First-principles data

Pb₆TeS₂Se₃ (Cm) by WC (remark: doubtful: it includes the strain energy of another functional's geometry) → Pb₂SSe–Pb₂TeSe mixing energy (Cm endmembers as reference) 5.055 meV atom⁻¹